PbSb2O6-type calcium metaantimonate (P-31m), under uniaxial strain of +2.25% in the [1-100] direction; DFT-PBEsol; min. optical phonon freq. at Γ (imag. as negative): 136.8 cm-1; one-third of the trace of the high-frequency dielectric tensor: 3.645; n_avg (long-wavelength limit, mean over directions): 1.909
ZrGeSi4N8 (F-43m); DFT-PBEsol; min. optical phonon freq. at Γ (imag. as negative): 216.7 cm-1; one-third of the trace of the high-frequency dielectric tensor: 6.647; n_avg (long-wavelength limit, mean over directions): 2.578; birefringence (ne − no): 0.000